Formula  Space group  Method  Result
NiPd3Ga4  R3  DFT (r2SCAN)  magnitude of the Pd quadrupole coupling constant 15.1 MHz; Pd NQR frequency ν_NQR (highest line) 4.19 MHz
CsKMnCl4  P2_1/m  r2SCAN+U+rVV10  magnitude of the K quadrupole coupling constant 2.02 MHz; K NQR frequency ν_NQR (highest line) 1.09 MHz; electric field gradient (EFG) Vzz at manganese nuclei -1.39 ×10²¹ V/m²; asymmetry parameter of the electric field gradient at Mn 0.83; magnitude of the Mn quadrupole coupling constant 11.1 MHz; Mn NQR frequency ν_NQR (highest line) 3.01 MHz
Sr2Cu4GeP3  P-4m2  DFT (r2SCAN)  magnitude of the Ge quadrupole coupling constant 95.9 MHz; Ge NQR frequency ν_NQR (highest line) 16.0 MHz
NdMnGeH  P4/nmm  DFT (r2SCAN)  magnitude of the Ge quadrupole coupling constant 22.4 MHz; Ge NQR frequency ν_NQR (highest line) 3.73 MHz; electric field gradient (EFG) Vzz at hydrogen nuclei -0.11 ×10²¹ V/m²; asymmetry parameter of the electric field gradient at H 0.00; magnitude of the H quadrupole coupling constant 0.0073 MHz; H NQR frequency ν_NQR (highest line) 0.0055 MHz
K2Li2P2O7  C2/c  DFT (r2SCAN)  magnitude of the Li quadrupole coupling constant 0.092 MHz; Li NQR frequency ν_NQR (highest line) 0.046 MHz; electric field gradient (EFG) Vzz at phosphorus nuclei 6.59 ×10²¹ V/m²; asymmetry parameter of the electric field gradient at P 0.12
HfNiRhIr  Pmmm  DFT (r2SCAN)  magnitude of the Ni quadrupole coupling constant 3.14 MHz; Ni NQR frequency ν_NQR (highest line) 1.69 MHz; electric field gradient (EFG) Vzz at rhodium nuclei -5.32 ×10²¹ V/m²; asymmetry parameter of the electric field gradient at Rh 0.81
Hf3PtAl3Si2  P-62m  DFT (r2SCAN)  magnitude of the Al quadrupole coupling constant 5.12 MHz; Al NQR frequency ν_NQR (highest line) 1.52 MHz; electric field gradient (EFG) Vzz at silicon nuclei -2.02 ×10²¹ V/m²; asymmetry parameter of the electric field gradient at Si 0.00
LaAuAl4Ge2  R-3m  DFT (r2SCAN)  magnitude of the Ge quadrupole coupling constant 17.4 MHz; Ge NQR frequency ν_NQR (highest line) 2.90 MHz
C16H12ClFO3S  P-1  r2SCAN+rVV10  magnitude of the Cl quadrupole coupling constant 68.9 MHz; Cl NQR frequency ν_NQR (highest line) 34.5 MHz; electric field gradient (EFG) Vzz at fluorine nuclei 27.3 ×10²¹ V/m²; asymmetry parameter of the electric field gradient at F 0.21
Cs2MgU2S6  C2/m  r2SCAN+rVV10  magnitude of the Mg quadrupole coupling constant 1.74 MHz; Mg NQR frequency ν_NQR (highest line) 0.489 MHz
Zr10In3Bi3  P-62m  DFT (r2SCAN)  magnitude of the Bi quadrupole coupling constant 242 MHz; Bi NQR frequency ν_NQR (highest line) 37.8 MHz
Ba2Mg4In3Ga  P-4m2  DFT (r2SCAN)  magnitude of the Ga quadrupole coupling constant 25.2 MHz; Ga NQR frequency ν_NQR (highest line) 12.6 MHz
NiRh3Ga  Cmcm  DFT (r2SCAN)  magnitude of the Ga quadrupole coupling constant 8.92 MHz; Ga NQR frequency ν_NQR (highest line) 4.53 MHz
Y5Bi3S  P6_3/mcm  r2SCAN+rVV10  magnitude of the S quadrupole coupling constant 4.31 MHz; S NQR frequency ν_NQR (highest line) 2.15 MHz
LaMgMnSnO6  Pc  r2SCAN+U  magnitude of the La quadrupole coupling constant 72.4 MHz; La NQR frequency ν_NQR (highest line) 14.0 MHz; electric field gradient (EFG) Vzz at manganese nuclei 0.97 ×10²¹ V/m²; asymmetry parameter of the electric field gradient at Mn 0.96; magnitude of the Mn quadrupole coupling constant 7.73 MHz; Mn NQR frequency ν_NQR (highest line) 2.06 MHz
Cs2CuAuH6  I4/mmm  DFT (r2SCAN)  magnitude of the Cu quadrupole coupling constant 88.1 MHz; Cu NQR frequency ν_NQR (highest line) 44.1 MHz